Computed values

When InSbSe (space group Pm) is calculated with r²SCAN+rVV10, the calculated E<sub>g</sub> (freestanding monolayer) is 1.76 eV.